Within DD-RSH-CAM, a carbon dopant on a tellurium site (C_Te) in ZnTe (remark: a further charge may be stable) is found to have an upper limit of the stable charge-state range of 0.00 e and a lowest charge state that is stable of -2 e.
Within DFT-HSE06, fluorine at an interstitial site (F_i) in Si (remark: a lower state may be missing; this method missed its lab check) is found to have an upper limit of the stable charge-state range of 1 e and a lowest charge state that is stable of -1 e.
Within r2SCAN with HSE06 band edges, sodium at an interstitial site (Na_i) in monoclinic ScAl7N8 [No. 8] (ordered alloy) (remark: a lower state may be missing; a further charge may be stable) is found to have an upper limit of the stable charge-state range of 1 e and a lowest charge state that is stable of 0.00 e.
A silicon dopant on an indium site (Si_In) in rhombohedral ZnInGaO4 [No. 160] was studied in r2SCAN with HSE06 band edges (remark: a further charge may be stable; this method missed its lab check), where its upper limit of the stable charge-state range equals 1 e and its lowest charge state that is stable equals 0.00 e.
A substitutional sulfur atom (S_C) in diamond (C) was studied in r2SCAN with HSE06 band edges, where its upper limit of the stable charge-state range equals 2 e and its lowest charge state that is stable equals -1 e.
A barium dopant on an indium site (Ba_In) in InAs was studied in DD-RSH-CAM (remark: this method missed its lab check), where its upper limit of the stable charge-state range equals 1 e and its lowest charge state that is stable equals 0.00 e.
A silicon dopant on a gallium site (Si_Ga) in GaP was studied in r2SCAN with HSE06 band edges (remark: this method missed its lab check), where its upper limit of the stable charge-state range equals 1 e and its lowest charge state that is stable equals 0.00 e.
Within DFT-HSE06, silicon at an interstitial site (Si_i) in cubic Y2O3 [No. 206] (remark: a lower state may be missing; a further charge may be stable; this method missed its lab check) is found to have an upper limit of the stable charge-state range of 4 e and a lowest charge state that is stable of -2 e.
A magnesium dopant on a molybdenum site (Mg_Mo) in 2H-MoSe2 was studied in DFT-HSE06, where its upper limit of the stable charge-state range equals 0.00 e and its lowest charge state that is stable equals -2 e.
Within r2SCAN+rVV10 with HSE06 band edges, In on Mo's site in 2H-MoTe2 [P63/mmc] (remark: a further charge may be stable; this method missed its lab check) is found to have an upper limit of the stable charge-state range of 1 e.
Within DFT-HSE06, an indium dopant on a germanium site (In_Ge) in alpha-GeTe [No. 160] (remark: a further charge may be stable; this method missed its lab check) is found to have an upper limit of the stable charge-state range of 0.00 e and a lowest charge state that is stable of -1 e.
A barium dopant on a gallium site (Ba_Ga) in GaAs was studied in DFT-HSE06 (remark: not checked against measurements), where its upper limit of the stable charge-state range equals 1 e and its lowest charge state that is stable equals -1 e.
Within DD-RSH-CAM, lithium at an interstitial site (Li_i) in tetragonal ZrO2 (remark: a lower state may be missing; a further charge may be stable; this method missed its lab check) is found to have an upper limit of the stable charge-state range of 1 e and a lowest charge state that is stable of 0.00 e.
Within DFT-HSE06, a strontium dopant on a titanium site (Sr_Ti) in rhombohedral BaTiO3 (remark: a further charge may be stable) is found to have an upper limit of the stable charge-state range of 0.00 e and a lowest charge state that is stable of -2 e.
Interstitial Mg in AlSb [F-43m] was studied in DFT-HSE06 (remark: a lower state may be missing; a further charge may be stable; this method missed its lab check), where its upper limit of the stable charge-state range equals 2 e.
Within r2SCAN with HSE06 band edges, a titanium dopant on a hafnium site (Ti_Hf) in monoclinic HfZrO4 [No. 4] (ordered alloy) (remark: the carriers may be the host's own; a charge may not be stable; this method missed its lab check) is found to have an upper limit of the stable charge-state range of 2 e.